When CaMg28Cr2SnO32 [Fmm2] is calculated with DFT-HSE06, the enthalpy of formation is -2.6 eV/atom. We ran DFT-r2SCAN on the (11-21) surface of Sr2PdSn6 [P-3m1] and found that its surface formation energy is 0.5 J/m2. When Ca8La8Mn7Fe8TiO48 [P1] is calculated with r²SCAN+U, the G-modulus is 95 GPa and the E is 244 GPa. When the (001) facet of RbAg2CuTe2 [C2/m] is calculated with r²SCAN+rVV10, the surface formation energy is 0.4 J/m2. We ran DFT-r2SCAN on Zn3BeTe4 [P-43m] and found that its lowest E_f (antisite pair) is -0.03 eV. We ran DFT-r2SCAN on Sc3MgN [Pm-3m] and found that its mean atomic volume is 18 A^3/atom. We ran DFT-r2SCAN on the (001) facet of Al3SiCN3 [Pm] (remark: may be polar) and found that its surface formation energy is 2.3 J/m2. When the (221) facet of cubic perovskite SrNbO3 [Pm-3m] is calculated with r²SCAN+rVV10, the surface formation energy is 1.6 J/m2. We ran DFT-HSE06 on Ba2BiInS5 [Cmc21] and found that its calculated Eg^dir is 2.76 eV. When the (101) facet of La6Sn3O2 [Cmmm] is calculated with DFT-r2SCAN, the surface formation energy is 0.6 J/m2. We ran DFT-r2SCAN on Ti3C2N [Immm] and found that its mean atomic volume is 10 A^3/atom. We ran DFT-HSE06 on α-Ag3VO4 and found that its magnetization M is 0.0 μB per atom.